Calculations on GaN (wurtzite), Zn content 16.7% and Si content 16.7% of cation sites ((0001) film, +2% biaxial strain, Ga32Zn8Si8N48 SQS cell, homogeneous polarization switching via the h-BN-like structure) with r²SCAN+rVV10 (remark: not checked against measurements) yield a switching barrier E_b of 479.6 meV per formula unit, an energy of the switched state referenced to the as-built state, dopants staying on the same sites of 1.7 meV per formula unit and a half of the polarisation reversal 2P_s along the c-axis of 129.7 μC/cm2.

With r2SCAN, we obtain for Sr- and W-codoped o-HfO2 (Pca2₁), Sr at 6.25% and W at 6.25% of the cation sublattice (stress-free, single Hf28Sr2W2O64 special quasirandom structure, collective polarization reversal through the Pbcm intermediate with oxygen crossing the cation planes) (remark: not checked against measurements) a switching barrier E_b of 154.0 meV per formula unit, an energy of the switched state referenced to the as-built state, dopants staying on the same sites of 1.4 meV per formula unit and a half of the polarisation reversal 2P_s along the c-axis of 70.4 μC/cm2.